DFT results

CaY₄N₄ (space group R3m) | DFT-r2SCAN (remark: the magnetic order is undecided) | size of the spin polarisation at Fermi level 0.00 %
Mn₅Co₃B₃₂ (space group P2/m) | DFT-r2SCAN (remark: the magnetic order is undecided) | size of the spin polarisation at Fermi level 28 % | lead of parallel spins over the best other order -2 meV per magnetic atom